Computed values

pyrite-type MgTe₂ by HSE06 => theoretical least direct gap 1.89 eV